Computed values

rVV10 predicts that trigonal SnB2O3H2 (P31m) has a harmonic mean of the directional hole effective masses of 0.556 m0, a VRH shear modulus G of 41.69 GPa, an E_VRH of 99.68 GPa, an elastic stiffness constant C11 of 217.9 GPa and an elastic stiffness constant C12 of 47.48 GPa. mBEEF predicts that tetragonal TiTlAuAg2Se4 (P-42m) has a harmonic mean of the directional hole effective masses of 0.565 m0. DFT-PBEsol predicts that monoclinic Cd2Be2Se3S (Cm) has a harmonic mean of the directional hole effective masses of 0.346 m0, a VRH shear modulus G of 28.97 GPa, an E_VRH of 75.76 GPa, a Poisson's ratio (Hill) of 0.307 and a polycrystalline P-wave velocity of 4.536 km s⁻¹. DFT-PBEsol gives monoclinic lead tin mercury sulfide (Pb2Sn2HgS5) (Cm) (remark: doubtful) a harmonic mean of the directional hole effective masses of 0.232 m0. TASK predicts that rhombohedral SnGeSeTe (R3m) has a harmonic mean of the directional hole effective masses of 0.476 m0. DFT (LDA) predicts that orthorhombic indium gallium aluminum arsenide (InGaAl3As5) (Imm2) has a harmonic mean of the directional hole effective masses of 0.171 m0. r2SCAN+rVV10 predicts that monoclinic Ge2SO3 (Cm) has a harmonic mean of the directional hole effective masses of 0.488 m0, an ω_max(Γ) of the simulation cell of 629.4 1/cm and a ΔH_mix relative to GeS2 (P63mc) and GeO2 (P63mc) of 134.0 meV per atom. vdW-DF2 gives cubic K-Sr-Bi compound KSrBi (F-43m) (remark: doubtful) a harmonic mean of the directional hole effective masses of 1.059 m0. DFT-r2SCAN gives tetragonal mercury zinc sulfide (HgZnS2) (I-42d) a harmonic mean of the directional hole effective masses of 0.286 m0. DFT-r2SCAN gives monoclinic Ga2La2Te3Se (Pm) a harmonic mean of the directional hole effective masses of 0.322 m0, an ω_max(Γ) of the simulation cell of 193.6 1/cm and a ΔH_mix relative to LaGaSe2 (Pmc21) and LaGaTe2 (Pmc21) of 3.155 meV per atom. DFT-r2SCAN gives ScTaO4 (P21/c) a harmonic mean of the directional hole effective masses of 2.519 m0, a VRH shear modulus G of 106.4 GPa, an E_VRH of 273.7 GPa, a Poisson's ratio (Hill) of 0.286 and a polycrystalline P-wave velocity of 7.272 km s⁻¹. DFT-PBEsol predicts that triclinic Al2CdZn3P2N8 (P1) has a harmonic mean of the directional hole effective masses of 1.108 m0, a VRH shear modulus G of 94.99 GPa, an E_VRH of 244.0 GPa, a Poisson's ratio (Hill) of 0.284 and a polycrystalline P-wave velocity of 7.807 km s⁻¹. mTASK predicts that cubic vanadium rhodium germanide (VRhGe) (F-43m) has a harmonic mean of the directional hole effective masses of 1.005 m0. r2SCAN+rVV10 gives monoclinic cadmium pyroarsenate (C2/c) (remark: doubtful) a harmonic mean of the directional hole effective masses of 1.573 m0. HLE17 predicts that GeHfN2O (Cm) (remark: doubtful) has a harmonic mean of the directional hole effective masses of 1.928 m0. DFT-PBEsol predicts that BaSrMgP2 (Cmc21) has a harmonic mean of the directional hole effective masses of 0.420 m0, a VRH shear modulus G of 27.99 GPa, an E_VRH of 69.40 GPa, a Poisson's ratio (Hill) of 0.240 and a polycrystalline P-wave velocity of 4.678 km s⁻¹. HLE17 predicts that orthorhombic B3NP2 (Imm2) has a harmonic mean of the directional hole effective masses of 0.339 m0. HLE16 predicts that rhombohedral beryllium cadmium zinc sulfide (Be3Cd2Zn2S7) (R3m) has a harmonic mean of the directional hole effective masses of 1.010 m0. mBEEF predicts that cubic Cs3SeO4H (P-43m) has a harmonic mean of the directional hole effective masses of 0.753 m0. vdW-DF-C09 gives rhombohedral Sc2MgSiO6 (R3) (remark: doubtful) a harmonic mean of the directional hole effective masses of 2.012 m0. vdW-DF-cx gives monoclinic ZnCu2SiS2Te2 (C2) a harmonic mean of the directional hole effective masses of 0.439 m0. DFT-PBEsol gives monoclinic SnCa2GeTe4 (P2/m) a harmonic mean of the directional hole effective masses of 0.332 m0, a VRH shear modulus G of 26.73 GPa, an E_VRH of 66.86 GPa, a Poisson's ratio (Hill) of 0.251 and a polycrystalline P-wave velocity of 3.868 km s⁻¹. DFT-PBEsol gives CaZnSiTe4 (I-4) a harmonic mean of the directional hole effective masses of 1.312 m0, a VRH shear modulus G of 6.33 GPa, an E_VRH of 16.99 GPa, an ω_max(Γ) of the simulation cell of 367.4 1/cm, a Poisson's ratio (Hill) of 0.342 and a polycrystalline P-wave velocity of 2.356 km s⁻¹. DFT-r2SCAN predicts that Rb2NbSeBr3F2 (Fmm2) (remark: doubtful) has a harmonic mean of the directional hole effective masses of 1.326 m0.